clean (110) surface of tungsten, band of the symmetric W-O stretch of O bonded to Mo and two W (mixed with the Mo-O stretch of O bonded to Mo and two W; one mode per cell) at the reacting site after the step MoO2Cl2 → MoO2Cl* + Cl*, computational cell 1.1 nm² in area by r2SCAN+rVV10 (remark: the product may have lower forms) => bond length averaged over the stretching bonds 2.073 Å, Cartesian interatomic force constant along the bond 7.1 eV/Å², share of the assigned vibration in the band 69 %
sphalerite-structure Zn₀.₆₇Mg₀.₃₃O:Ca (4.17 at.% of cations), fully relaxed, single Zn₃₀Mg₁₆Ca₂O₄₈ SQS by r2SCAN (remark: not checked against measurements) => lattice constant a 4.578 Å
amorphous In-Ga-Zn oxide (In:Ga:Zn = 1:1:4), O atom (bonded to 4 Zn; 3.00 Å from the defect) at an O vacancy holding one H (charge -1; as H on metal; the missing O was bonded to 1 Ga and 2 Zn; nearest metals Ga at 1.6 Å, Zn at 1.7 Å, Zn at 2.3 Å, Zn at 3.1 Å and Zn at 3.2 Å) by LAK on r2SCAN geometries (remark: such values missed their lab check; a learned potential made the glass; metals trap two of the electrons, and in HSE06 such forms are almost never as stable as charge +1) => C_Q(¹⁷O) -1.97 MHz
monoclinic HfO2 [P21/c], La on Hf's site next to Zr on Hf's site, charge 0, spin 1/2, about C1 symmetry, nucleus: Zr with 7 O at 1.97 to 2.27 Å, part of the defect, 3.89 Å from the atom with the most spin by r2SCAN on HSE06 geometries => CQ(⁹¹Zr) 30.0 MHz, Voronoi atomic spin population ρ 0.000 electrons
the gas-phase addition CrO2Cl2 + BCl3 → CrO(BCl2O)Cl3 by transition-state theory with Eckart tunneling on ωB97M-V//ωB97X-D3(BJ) (remark: not checked against measurements; part of the path wasn't followed, so the barrier may be higher; may be far slower at low pressure) => decadic logarithm of the reaction rate constant in cm³ per molecule per second at 100 °C in the high-pressure limit -25.0, decadic logarithm of the reaction rate constant in cm³ per molecule per second at 200 °C in the high-pressure limit -22.9, decadic logarithm of the reaction rate constant in cm³ per molecule per second at 300 °C in the high-pressure limit -21.6, decadic logarithm of the reaction rate constant in cm³ per molecule per second at 400 °C in the high-pressure limit -20.6
wurtzite ZnS doped with 50% Mg on the cation sites, zero stress, single Zn₂₄Mg₂₄S₄₈ SQS, monodomain state by LDA (remark: not checked against measurements) => elastic modulus C11 108 GPa, elastic modulus C12 59 GPa, elastic modulus C13 50 GPa, elastic modulus C33 117 GPa, elastic modulus C44 22 GPa
sinoite (disilicon dinitride oxide), Sc on the Si site, charge +1, spin 1, about C1 symmetry, nucleus: Si with 1 O at 1.61 Å and 3 N at 1.70 to 1.73 Å, 3.36 Å from the atom with the most spin by r2SCAN on HSE06 geometries => Voronoi atomic spin population ρ -0.005 electrons
amorphous 5:1:6 indium-gallium-zinc oxide, O atom (bonded to 2 In and 2 Zn at 1.99 to 2.27 Å), defect-free quenched configuration #6 by LAK on r2SCAN geometries (remark: such values missed their lab check; a learned potential made the glass) => C_Q(¹⁷O) 4.12 MHz
aluminum nitride, B–Si defect pair (B_Al–Si_Al), charge 0, spin 1/2, about C1 symmetry, nucleus: Al with 4 N at 1.89 to 1.92 Å, 3.11 Å from the atom with the most spin by HSE06 (remark: the isotropic part lacks core polarization) => ²⁷Al isotropic hyperfine coupling constant 22.8 MHz, ²⁷Al anisotropic hyperfine constant b (A∥ = a + 2b) 1.53 MHz
monoclinic zirconia, S on the O site, C1-symmetric defect at the 3-fold O site, q = +2 by r2SCAN => bond length r(S–O) in the defect centre 1.701 Å, total spin magnetic moment 0 Bohr magnetons
gas-phase protolysis Cu(iPr-amd) + HN(CH3)2 → Cu(N(CH3)2) + HiPr-amd, HiPr-amd: N,N'-diisopropylacetamidine, iPr-amd: N,N'-diisopropylacetamidinate by ωB97X-D3(BJ) => activation entropy at 298 K and 1 bar relative to the separated reactants on the singlet surface -187.8 J/(mol K), zero-point energy of the singlet transition state relative to the separated reactants -5.2 kJ/mol
amorphous In-Ga oxide (In:Ga = 1:2), O atom (bonded to 1 In and 2 Ga; 3.43 Å from the defect) at interstitial H (charge +1; as a hydroxyl; nearest metals Ga at 2.5 Å, In at 2.6 Å, Ga at 2.7 Å, Ga at 2.8 Å and In at 3.2 Å) by LAK on r2SCAN geometries (remark: such values missed their lab check; a learned potential made the glass) => C_Q(¹⁷O) 5.15 MHz
amorphous phase of La₂O₃, reaction La-O + NH3 → La-NH2 + H-O of one molecule with one La-O bond, at one representative 2.36 Å La–O bond, attacked La coordinated by 6 O, leaving O by 4 La at 100°, 120° and 133° to that bond by r2SCAN on r2SCAN+rVV10 geometries (remark: barely checked against measurements; a learned potential made the glass; other bonds change too; probably about 0.2 eV too low, to judge by coupled cluster on molecules; the search is unsure in glasses with a metal; the attacked bond doesn't fully break; a higher saddle may lie on the way) => energy of the transition state with respect to the separated reactants (free molecule and glass) 1.32 eV
otherwise H-covered Ge(001) with a (2×1) reconstruction, reaction PH2C(CH3)3(g) → PH2* + C(CH3)3* (dissociative adsorption) at the two atoms of one dimer (bare Ge and bare Ge), slab model with a 2.56 nm² lateral cell by r2SCAN+rVV10 (remark: not checked against measurements) => energy of adsorption before reaction, with negative values for bound states -1.51 eV, ΔE_rxn from the separated reactants to the product -2.06 eV
α-cristobalite SiO2(101) with 4.9 single silanols per nm², reaction O-AlMeCl* + N2O → O-AlCl(OMe)* + N2 (oxidant's insertion; following O-H* + AlMe2Cl → O-AlMeCl* + CH4; the grafted Al is bonded to one O and one OH of the surface), 1.63 nm² cell by transition-state theory on RPBE//r2SCAN+rVV10 (remark: not checked against measurements) => log10 of the reaction rate per free site (s⁻¹) from the gas phase at 1 Torr and 100 °C -23.7, log10 of the reaction rate per free site (s⁻¹) from the gas phase at 1 Torr and 200 °C -18.1, log10 of the reaction rate per free site (s⁻¹) from the gas phase at 1 Torr and 300 °C -14.5, log10 of the reaction rate per free site (s⁻¹) from the gas phase at 1 Torr and 400 °C -11.9
layered hexagonal ZnO doped with 8.33 cat% Ca, held flat, lattice-matched in plane to wurtzite (0001), biaxially strained by +1%, one SQS supercell (Zn₄₄Ca₄O₄₈) by HSE06 on r2SCAN+rVV10 geometries (remark: this method missed its lab check) => calculated electronic band gap (counting any defect levels) 3.1 eV
the reaction Al(CH3)ClI* → AlClI* + CH3* on Al/Cu-terminated η2-CuAl(001) (axes b < c < a) by rev-vdW-DF2 (remark: this method missed its lab check; no saddle was found on the path) => maximum energy along the proposed reaction path, relative to the adsorbed reactant 0.56 eV, maximum energy along the proposed reaction path, relative to the gas-phase reactant -1.58 eV
the aqueous cleavage of the Si-H bond of SiH2(GeH3)-H (a cluster model of SiGe) by OH⁻ with N(CH3)4⁺, 3 further explicit waters, etchant at 1 mol/L, its parts already together, associative path by PBE0-D3(BJ)/SMD//B3LYP-D4 (remark: this method missed its lab check) => free energy of the pre-reaction complex with respect to the isolated reactants at 25 °C 23.4 kJ/mol, G_rel of the 1st TS (forming Si–O bond, 25 °C, zero at separated reactants) 46.7 kJ/mol, relative Gibbs energy of intermediate 1 (adduct, 25 °C, separated reactants = 0) 22.0 kJ/mol, ΔG of TS2 vs. separated reactants (Si–H cleavage, 25 °C) 70.2 kJ/mol, Gibbs free energy of the second intermediate (bond cleaved, new group on the central atom) relative to the separated reactants at 25 °C 44.1 kJ/mol, relative free energy of the product complex (PC) at 25 °C, with the sum of the isolated reactants set to zero -52.7 kJ/mol
monolayer of SnS-type SnGeS₂ whose upper sublayer holds Ge and S and whose lower sublayer holds Sn and S, diagonally polarized form, fully relaxed by LDA (remark: not checked against measurements) => energy measured from that of the polar phase 16.14 meV per 4-atom cell
SiC [F-43m], Mg on Si's site at the C core of the Lomer edge dislocation, Burgers vector 1/2⟨110⟩, line along ⟨110⟩, glide plane (001), core structure: 5/7 ring, one defect per 12.3 Å of line by r2SCAN (remark: this method missed its lab check in Si; the crystal between the cell's cores is strongly sheared) => defect–dislocation binding energy for q = -1, positive for attraction 2.44 eV, defect–dislocation binding energy for q = -2, positive for attraction 2.58 eV
silicon, Re interstitial, charge 0, spin 1/2, about D2 symmetry, nucleus: Si with 4 Si at 2.35 to 2.36 Å, 4.5 Å from the atom with the most spin, mean of 4 alike, the higher in axial coupling's size of 2 such by HSE06 (remark: the isotropic part lacks core polarization) => ²⁹Si isotropic hyperfine coupling constant -23.9 MHz, anisotropic part b of the silicon-29 hyperfine interaction (where A∥ = a + 2b) -0.70 MHz
clean 2×1 surface of pseudomorphic Si₀.₅Ge₀.₅(001) with the Si in-plane lattice parameter (in-plane strain −2.0%), reaction Sn (adatom) + Si (top layer) → Sn (top layer) + Si (adatom) (an adatom's exchange into the top layer), slab model with a 2.36 nm² lateral cell by rev-vdW-DF2//r2SCAN+rVV10 (remark: not checked against measurements; a structure isn't fully relaxed; one random arrangement of the alloy) => activation barrier 1.51 eV, barrier for the reverse reaction 0.84 eV
vacancy of Mo beside O on Te's site in free-standing monolayer 2H-MoTe2 by HSE06 (remark: a lower bound, as the guest's own compounds aren't counted; not checked against measurements) => formation energy of the neutral defect under Mo-rich conditions, with μ_O referenced to O₂ gas 1.99 eV, formation energy of the neutral defect under Te-rich conditions, with μ_O referenced to O₂ gas 1.49 eV
a-GaZnO (Ga:Zn = 5:1), Ga atom (neighbours O at 1.85, 1.86 and 1.89 Å; H at 2.10 Å; nearest metal Ga at 2.70 Å; 1.72 Å from the defect) with the most spin in its sphere at an O vacancy holding one H (charge 0; as H on metal; the missing O was bonded to 3 Ga; nearest metals Ga at 1.6 Å, Ga at 1.7 Å, Ga at 2.3 Å, Ga at 3.3 Å and Ga at 3.4 Å) by r2SCAN (remark: a learned potential made the glass; this form is never the stable one in HSE06) => Ns↑ − Ns↓ in the atom's PAW sphere 0.128 electrons, atomic p spin population (PAW sphere) 0.100 electrons, l = 2 spin population in the atom's PAW augmentation sphere 0.003 electrons